DFT results

Compound, Symmetry, System, Theory, Bulk modulus [GPa]
monoclinic C8H10Se4, "P2_1, no. 4", -, MACE-MPA-0+D3(BJ) (machine-learned potential), 8
monoclinic AlNiPt2Co2, "C2/m, no. 12", -, EAM (force field), 183
Zr2HgAl, P4/mmm, -, SevenNet-l3i5 (machine-learned potential), 106
cristobalite-like GeSe2, I-42d, -, DFT-PBEsol, 18
Cs2KCrF6, Fm-3m, -, MACE-MPA-0 (machine-learned potential), 26
monoclinic Pt2WTiSi2, "P2_1/m, no. 11", -, PET-OMat-S (machine-learned potential), 213
cubic PdTe, "F-43m, no. 216", -, PET-OMAD-S (machine-learned potential), 83
Al3Te2Se2, C2/m, on the lattice of Sc3Te2Se2, DFT-PBEsol, 38